Calculated properties

| Crystal | Space group | Case | Method | Remark | CBM depth below vacuum [eV] |
|---|---|---|---|---|---|
| NaPdO6I(11-20) slab | P312, No. 149 | 10.3 Å thin film | r2SCAN | - | 6.36 |
| BeCdZnTe3(11-20) slab | P3m1, No. 156 | 6.4 Å thin film | HSE12 | - | 3.43 |
| InAsS3 | - | neutral S vacancy (next to 1 As and 2 In) in a sheet, 20-atom cell | HSEsol | doubtful | 4.49 |
| Rb5Au3O2(100) slab | Pbam, No. 55 | 11.0 Å thin film | HSE06 | - | 1.68 |
| CsPbBr3(100) slab | Cmcm, No. 63 | 6.7 Å thin film | LDA | - | 3.34 |
| ZrTi3Se8 | - | atomically thin sheet | vdW-DF3-opt2 | - | 5.50 |
| avogadrite (KBF4) | Pnma, No. 62 | (010)-oriented surface, 8.2 Å thin film | HSE06 | - | 1.11 |
| ZnTa2O6(100) slab | Imm2, No. 44 | 8.4 Å thin film | HISS | - | 2.95 |